{"formula": "double perovskite Ba₂NiMoO₆", "xc": "r2SCAN+U with independent particles and r2SCAN+U's gap, at 589 nm", "refractive-index anisotropy Δn at 589 nm (when below the direct energy gap)": 0.001, "sub-direct-gap refractive index n(589 nm)": 2.59}
{"formula": "Th3Hg2C", "sg": "Cmmm", "xc": "r2SCAN meta-GGA", "ρ [g cm⁻³]": 12.17, "energy relative to the most stable decomposition products [meV atom⁻¹]": -11, "cohesive energy (E_coh) [eV per atom]": 4.78, "DOS at E_F [per eV per atom]": 0.58}
{"formula": "BaNiS₂", "sg": "P4/nmm", "case": "gap: HSE06, wavelength: 365, period: 100, width: 30, height: 150", "xc": "r2SCAN, with independent particles", "refractive index n of the film at 365 nm": 2.41, "k (film, λ = 365 nm)": 0.87}
{"formula": "FeAl2S4", "sg": "P-3m1", "xc": "r2SCAN+rVV10", "phonon mean free path at 50% cumulative lattice thermal conductivity at 300 K (BTE, r2SCAN) [nm]": 34.4, "relative weight of four-phonon processes in the scattering of heat-conducting phonons at 300 K (r2SCAN Boltzmann transport) [%]": 7.6}
{"formula": "Cd2Zn2TeSe3", "sg": "C2", "xc": "r2SCAN meta-GGA", "average volume per atom [A^3/atom]": 27.0}
{"formula": "W₂SeS₃", "sg": "P3m1", "xc": "vdW-DF-cx", "ρ [g cm⁻³]": 8.21, "energy relative to the most stable decomposition products [meV atom⁻¹]": 7}
{"formula": "K₂Fe₂O(BO₃)₂", "sg": "P321", "xc": "HSE06, on the structure from r2SCAN+U, of the electrons alone, at long wavelengths", "optical birefringence": 0.030, "refr. index": 1.690}
{"formula": "olivine Fe₂SiS₄", "xc": "r2SCAN meta-GGA", "remark": "without scattering by spins", "r2SCAN phonon thermal conductivity in the a direction at 300 K from Boltzmann transport theory [W/m·K]": 2.00, "b-axis lattice thermal conductivity at 300 K from the Boltzmann transport equation with r2SCAN [W/m·K]": 2.90, "phonon thermal conductivity along the c axis at 300 K from r2SCAN Boltzmann transport calculations [W/m·K]": 3.71, "mean κ_lat at 300 K with no phonon–isotope scattering (r2SCAN phonon BTE) [W/m·K]": 2.89, "highest principal lattice thermal conductivity (LTC) at 300 K from an r2SCAN phonon BTE calculation [W/m·K]": 3.71}
{"formula": "Sr3CdO4", "sg": "Pm-3m", "case": "gap: own, wavelength: 589, thickness: 500", "xc": "r2SCAN with independent particles and r2SCANh's gap, where absorption reaches 1 per μm", "remark": "by direct transitions alone, 0.46 eV above the indirect gap", "photon energy at which the absorption coefficient reaches 1 μm⁻¹ [eV]": 2.30}
{"formula": "Ba₂CaRhV₂F₁₄", "sg": "C2/c", "xc": "r2SCAN+U", "incompressibility [GPa]": 61}
{"formula": "ZnAs", "sg": "Pbca", "case": "temperature: 600, bands: hse06, doping: 19", "xc": "Boltzmann transport with scattering in proportion to the density of states (r2SCAN's bands fitted to HSE06's, with spin-orbit coupling)", "Seebeck coefficient at 600 K and an electron concentration of 10¹⁹ cm⁻³ (scattering rate proportional to the DOS) [uV/K]": -296, "thermopower at 600 K for 10¹⁹ cm⁻³ hole doping with a scattering rate proportional to the density of states [uV/K]": 257}
{"formula": "Ni₂Mn₃O₈", "sg": "R-3m", "xc": "r2SCAN+U", "net magnetization [μ_B/atom]": 0.00}
{"formula": "La₂MgN₂", "sg": "I4/mmm", "xc": "r2SCAN meta-GGA", "middle principal plasma frequency normalised by the highest": 0.53, "planar-surface α_s [%]": 57, "visible light transmittance of a film 10 nm thick [%]": 65, "plasmonic quality factor −ε_1/ε_2 at 633 nm": 0.00, "reflectance R at λ = 633 nm [%]": 43, "polarization-dependent reflectance difference (633 nm) [points]": 60}
{"formula": "anatase (TiO₂)", "experiment": "density 3.9 g/cm³ (anatase), cohesive energy 6.5625 eV per atom (anatase, 0 K)", "xc": "r2SCAN meta-GGA", "ρ [g cm⁻³]": 3.88, "energy relative to the most stable decomposition products [meV atom⁻¹]": -151, "cohesive energy (E_coh) [eV per atom]": 6.78}
{"formula": "In₄SnO₈", "sg": "C2/m", "case": "temperature: 300, mass of: In, mass: 27.0", "xc": "Boltzmann equation in the hybrid HSE06, with In's mass set to 27", "relative coherence contribution to the lattice thermal conductivity at 300 K (BTE, HSE06, mass of one element modified) [%]": 4.02, "Γ_4ph/Γ_total of heat-carrying modes (300 K, BTE, HSE06, modified mass for one element) [%]": 9.6, "phonon mean free path at 50% cumulative lattice thermal conductivity at 300 K (BTE, HSE06, one element's mass changed) [nm]": 29.9, "a-axis lattice thermal conductivity at 300 K (BTE, HSE06, atomic mass of one element modified) [W/m·K]": 6.44, "lattice thermal conductivity along the b axis at 300 K from the Boltzmann transport equation in HSE06 with the atomic mass of one element changed [W/m·K]": 19.68, "HSE06 phonon thermal conductivity in the c direction at 300 K from the Boltzmann transport equation with the mass of one atomic species changed [W/m·K]": 7.85}
{"formula": "MgRu2O6", "sg": "P42/mnm", "xc": "HSE06 hybrid DFT", "calculated bandgap energy [eV]": 1.34}
{"formula": "Nd2ZnIrO6", "sg": "P21/c", "xc": "r2SCAN meta-GGA", "ρ [g cm⁻³]": 8.69, "energy relative to the most stable decomposition products [meV atom⁻¹]": 17}
{"formula": "Zn₄BeS₅", "sg": "I-4", "xc": "r2SCAN+rVV10", "shear modulus [GPa]": 41, "Young's modulus E [GPa]": 105}
{"formula": "ZrV₂O₆", "sg": "Cm", "xc": "derived from displacements and Berry phases for the dielectric response (r2SCAN+U)", "mean polar phonon frequency [cm⁻¹]": 174}
{"formula": "SrMnO₂I", "sg": "Cmcm", "xc": "r2SCAN+U", "ρ [g cm⁻³]": 4.64, "energy relative to the most stable decomposition products [meV atom⁻¹]": -38}
{"formula": "Ir₂TiAl", "sg": "I4/mmm", "xc": "r2SCAN meta-GGA", "formation energy from the elements [eV per atom]": -1.01}
{"formula": "PbPd2O4", "sg": "I41/a", "case": "(110) surface", "xc": "DFT (PBEsol)", "specific surface energy [J/m^2]": 1.16}
{"formula": "FeSi-type OsSi", "xc": "r2SCAN meta-GGA", "r2SCAN phonon thermal conductivity in the a direction at 300 K from Boltzmann transport theory [W/m·K]": 17.08, "b-axis lattice thermal conductivity at 300 K from the Boltzmann transport equation with r2SCAN [W/m·K]": 17.08, "phonon thermal conductivity along the c axis at 300 K from r2SCAN Boltzmann transport calculations [W/m·K]": 17.08, "phonon mean free path at 50% cumulative lattice thermal conductivity at 300 K (BTE, r2SCAN) [nm]": 50.6, "mean κ_lat at 300 K with no phonon–isotope scattering (r2SCAN phonon BTE) [W/m·K]": 17.37, "relative weight of four-phonon processes in the scattering of heat-conducting phonons at 300 K (r2SCAN Boltzmann transport) [%]": 5.5}
{"formula": "Rb2NiP2", "sg": "Cmcm", "xc": "r2SCAN+rVV10", "highest principal lattice thermal conductivity (LTC) at 300 K from an r2SCAN phonon BTE calculation [W/m·K]": 1.84}